Computed values

Crystal, Symmetry, Case, Functional, Remark, Result
(100)-oriented Si0.5Ge0.5 with a 2×1 surface whose dimer atoms each carry one F, -, "etch step (*Si)GeF3 + HF(g) → *SiH + GeF4(g) (HF breaking the last Ge-Si back bond; once the site has reacted with 2 F2), at the Ge that starts bonded to F at 1.70, F at 1.76, F at 1.76, F at 2.27 and Si at 2.37 Å, whose 2.37 Å bond breaks, 1.22 nm² cell", rev-vdW-DF2//r²SCAN+rVV10, not checked against measurements; one random arrangement of the alloy, adsorption energy before reaction (negative if bound) -0.29 eV
the reactant complex of the gas-phase protolysis CuI + HN(CH3)2 → Cu(N(CH3)2) + HI, -, singlet, ωB97X-D3(BJ), -, Cu-I distance (bond that the reaction breaks) 2.38 Å; Cu-I Mayer bond order (bond that the reaction breaks) 1.04; H-N distance (bond that the reaction breaks) 1.02 Å; H-N Mayer bond order (bond that the reaction breaks) 0.95; Cu-N distance (bond that the reaction forms) 1.98 Å; Cu-N Mayer bond order (bond that the reaction forms) 0.48
the reaction SiH3Cl* → SiH2Cl* + H* on Si-terminated TaSi2(10-12) precovered with 7.9 CH3O per nm², -, 1.53 nm² cell, rev-vdW-DF2, this method missed its lab check on clean surfaces' barriers; the layer has a lower arrangement that the search missed; the saddle has no imaginary mode on a rigid slab; the surface itself rearranges; the search may have missed a lower arrangement of the layer; may include a further rebuilding of the surface; any barrier to entering the layer is left out; the saddle is mainly another motion than the bond's breaking, energy of the transition state relative to the gas-phase reactant -0.07 eV
beta-Ga2O3, C2/m, "C_O-Sn_Ga complex, in its lowest form at each charge", DFT-HSE06, not checked against measurements, "change in formation energy at a hydrostatic volume change of -1.5% (charge +1, Fermi level at the valence band top) 191 meV; change in formation energy at a hydrostatic volume change of +1.5% (charge +1, Fermi level at the valence band top) -186 meV; change in formation energy at -2% biaxial strain in the (001) plane (charge +1, Fermi level at the valence band top) 718 meV; change in formation energy at +2% biaxial strain in the (001) plane (charge +1, Fermi level at the valence band top) -576 meV; change in formation energy at -1% strain under uniaxial stress along [100] (charge +1, Fermi level at the valence band top) 134 meV; change in formation energy at +1% strain under uniaxial stress along [100] (charge +1, Fermi level at the valence band top) -126 meV"
OH-terminated m-ZrO2(-111) (4.5 bridging OH nm⁻²), -, "I atom (bonded to Hf, and to Zr of the surface; accepting an H bond from O; one of 2 alike) of intact adsorbed HfI4, coverage 0.75 per nm²", HSE06 ΔSCF on r²SCAN+rVV10 geometries, not checked against measurements; a bond of the surface opens, core-level I 3d5/2 binding-energy shift (relative to I bonded to Hf in gaseous HfI4) -2.32 eV
TaN, P-62m, "Ru on Ta's site, the lowest of the inequivalent sites, rich limits set by the pure elements or spontaneous vacancies, ignoring other compounds", optB86b-vdW on r²SCAN geometries, not checked against measurements; may not be converged with the cell's size, "solution energy (Ta-rich, Ru from bulk Ru) 3.22 eV; solution energy (N-rich, Ru from bulk Ru) 0.54 eV"
O/Ru(0001) at a coverage of 1.3 atoms/nm², -, "recoil ejection of RuO from the surface, kick along the outward normal to the group RuO as a whole with ligands that it shared with its neighbours, which has 9 Ru-Ru and 2 O-Ru bonds to the surface and whose Ru lies 1.09 Å below the highest atom, 0.76 nm² cell at 0 K, one trajectory after a recoil of 10.3 eV, the departing fragment being the kicked atoms with any ligands that hung on them, less any that have broken away", r²SCAN molecular dynamics, -, force pulling the departing fragment back (at 14.13 fs) 4.83 eV/Å; force pulling the departing fragment back (at 28.37 fs) 4.08 eV/Å; force pulling the departing fragment back (at 44.06 fs) 4.00 eV/Å; force pulling the departing fragment back (at 64.56 fs) 2.20 eV/Å; force pulling the departing fragment back (at 88.56 fs) 1.33 eV/Å; force pulling the departing fragment back (at 115.56 fs) 4.05 eV/Å
gas-phase dissociation MnCp(CO)2(CNMe) → Mn(CO)2(CNMe) + Cp, -, CNMe: methyl isocyanide, ωB97M-V//ωB97X-D3(BJ), not checked against measurements; the double hybrid and the other functionals disagree, bond dissociation energy at 0 K 4.38 eV